DFT results

Compound; Space group; Case; Theory; Result
TiFeNiAl; F-43m; +1.5% biaxial strain in the (001) plane; DFT-LDA; "density of states within about 0.2 eV of the Fermi level 0.772 states/eV per atom; mean Fermi velocity 2.841 10⁵ m/s; largest spin moment on one atom 0.000 μB; energy relative to the unstrained cell 2.735 meV/atom; mean in-plane stress, positive in tension 2.864 GPa; spin polarisation near the Fermi level 0.52 %"
PtCu3; P63/mmc; -; r2SCAN meta-GGA; "density of states within about 0.2 eV of the Fermi level 0.344 states/eV per atom; shear modulus (Hill average) 52.12 GPa; Young's modulus (Hill average) 143.1 GPa; energy relative to the Pm-3m structure 21.91 meV/atom; Poisson's ratio (Hill average) 0.373; longitudinal speed of sound in a polycrystal 4.484 km/s"